First-principles data

| compound | method | d_TS(C-I), breaking bond [Å] | modulus of the imaginary harmonic frequency of the transition structure on a rigid slab [cm^-1] | q_ads(TS), net Bader charge [e] | ZPVE correction to the forward barrier height [eV] |
|---|---|---|---|---|---|
| CH3I* dissociation to CH3* + I* on the RhAl(110) surface exposing both Al and Rh | rev-vdW-DF2 | 2.90 | 282 | -0.24 | -0.09 |
| CH3I* -> CH3* + I* on IrSi(011) with Si termination, in the b < a < c setting | rev-vdW-DF2 | 2.62 | 357 | -0.10 | -0.04 |
| elementary step CH3I* → CH3* + I* over the silicon-terminated (021) facet of C49-phase TiSi2 (axis convention a < c < b) | rev-vdW-DF2 | 2.72 | 279 | -0.35 | -0.06 |